Simulation summary

hexagonal ErAgSn (P6₃mc)
functional: r2SCAN meta-GGA
mean Bader effective charge Q_B of Er: 1.58 e
mean Bader effective charge Q_B of Ag: -0.79 e
mean Bader effective charge Q_B of Sn: -0.78 e

orthorhombic yttrium(III) phosphate (YPO₄) (Cmcm)
functional: r2SCAN meta-GGA
mean Bader effective charge Q_B of Y: 2.36 e
mean Bader effective charge Q_B of P: 3.88 e
mean Bader effective charge Q_B of O: -1.56 e

monoclinic CsMgTiBr₆ (C2)
functional: r²SCAN+U+rVV10
mean Bader effective charge Q_B of Cs: 0.88 e
mean Bader effective charge Q_B of Mg: 1.71 e
mean Bader effective charge Q_B of Ti: 1.82 e
mean Bader effective charge Q_B of Br: -0.74 e

orthorhombic hafnium trisulphide (HfS₃) (Cmcm)
functional: r²SCAN+rVV10
mean Bader effective charge Q_B of Hf: 2.18 e
mean Bader effective charge Q_B of S: -0.73 e